First-principles data

| formula | space group | case | functional | remark | result |
|---|---|---|---|---|---|
| lautite (CuAsS) | - | - | HSE06 | - | computed energy gap 0.57 eV |
| PrSmThAl₄ | No. 59 | - | r²SCAN | 4f moments left out | magnetization M 0.15 Bohr magnetons per atom |
| 6 µm of 3C-BP, doped to 1e16 cm⁻³ | - | - | Quantum ESPRESSO (PBE) | - | electrical breakdown voltage 151 V; E_max at breakdown 0.764 MV/cm; field at which the electron impact ionization coefficient reaches 10⁴ cm⁻¹ 0.762 MV/cm; electron drift velocity at breakdown 1.30 10⁷ cm/s |
| Si₃As₂I₃ | No. 147 | - | HSE06+D3 | - | formation energy -0.21 eV per atom |
| TiN on 2.8 nm HfO2 and 0.7 nm SiO2, cap plane with 1 Al, oxygen plane with 3 vacant, contact plane with 4 vacant | - | - | Our DFT code (PBE) | - | threshold voltage 0.133 V; log10 of the gate leakage current density -7.57 A/cm²; 2D carrier density in the channel 7.41 10¹²/cm²; Φm,eff 4.35 eV; ideal work of separation 9.30 J m-2 |
| Be₄P₆N₁₂S | No. 8 | - | HSE06 | - | computed energy gap 4.66 eV |
| Zn₃Be₂Te₅ | No. 44 | - | HSE06 | - | magnetization M 0.00 Bohr magnetons per atom |
| YNbSi | No. 129 | compare: mixture | GGA-PBE | - | electronic band gap at the PBE level 0.00 eV |
| TlPb₂O₂Br₃ | No. 12 | (110) slab | optB86b-vdW | - | surface energy per unit area 0.40 J m-2 |
| Al₅Ge₂O₄(AsO₄)₅ | No. 1 | neutral oxygen monovacancy | r²SCAN | - | vacancy-induced Δμ_tot 0.00 μB |
| selenium-doped CuI with a dopant concentration of 10^18 cm⁻³, grown at 150 °C and anion share 0.7 | - | - | VASP (PBEsol with hybrid band edges) | - | log₁₀(p/cm⁻³) 18.27; acceptor binding energy 0.375 eV; log10 of the compensating charge density in e/cm³ 17.7; supersaturation (μ − μ_sat) 0.170 eV |
| LaFeGe₃ | No. 107 | - | LDA | - | formation energy -0.60 eV per atom |